Computed values

- GaTe (gallium(II) telluride), 2D form: GGA-PBE mean distance to the nearest neighbour 2.589 Å, height between the outermost atoms 5.014 Å, lattice constant a 4.138 Å, mean distance from the Te site to its 3 nearest neighbours 2.707 Å
- InAl2AsBi2 [Cm], cell parameters taken from InAl2AsSb2: r2SCAN meta-GGA mean distance to the nearest neighbour 2.556 Å, mean distance from the Bi site to its 4 nearest neighbours 2.742 Å
- YTlO3 [R32], on the lattice of YInO3: GGA-PBE mean distance to the nearest neighbour 2.195 Å, mean distance from the Tl site to its 6 nearest neighbours 2.287 Å
- InAs (indium(III) arsenide), +2.25% biaxial strain parallel to (110), zero out-of-plane strain: GGA-PBE mean distance to the nearest neighbour 2.705 Å, shortest distance from As to its first shell of neighbours 2.705 Å, longest distance from As to its first shell of neighbours 2.722 Å
- Sr2AlBiO6 [Fm-3m], on the lattice of Sr2AlTaO6: GGA-PBE mean distance to the nearest neighbour 2.075 Å, mean distance from the Bi site to its 6 nearest neighbours 2.053 Å
- ZnIn2S4, sheet, -2.4% biaxial strain in its plane: GGA-PBE mean distance to the nearest neighbour 2.413 Å, height between the outermost atoms 9.938 Å, shortest distance from Zn to its first shell of neighbours 2.233 Å, longest distance from Zn to its first shell of neighbours 2.233 Å
- 4H-germanium [P6_3/mmc], shear strain of +3.38% between the [1-100] and [0001] directions: GGA-PBEsol mean distance to the nearest neighbour 2.453 Å, shortest distance from Ge to its first shell of neighbours 2.451 Å, longest distance from Ge to its first shell of neighbours 2.480 Å
- NbW2S5Se, sheet, +3% uniaxial strain along a shortest lattice vector, other dimensions held: GGA-PBE mean distance to the nearest neighbour 2.439 Å, height between the outermost atoms 3.261 Å, shortest distance from S to its first shell of neighbours 2.406 Å, longest distance from S to its first shell of neighbours 2.484 Å